Crystal	System	Method	Remark	Standard Gibbs energy change at 25 °C [kJ/mol]
aqueous conversion of [Zr(C4H4O6)(OH)(H2O)4]⁺ (distorted pentagonal bipyramidal, singlet, ligand bound by 1 alcohol O and 1 carboxyl O, protonated at alcohol O and carboxyl O) to [Zr(C4H4O6)(OH)(H2O)5]⁺ (dodecahedral, singlet, ligand bound by 1 alcohol O and 1 carboxyl O, protonated at alcohol O and carboxyl O)	balanced by liquid water; ligand, in any protonation state: L-tartrate	PBE0-D3(BJ)/SMD//B3LYP-D4 with no outer waters	not checked against measurements	21.5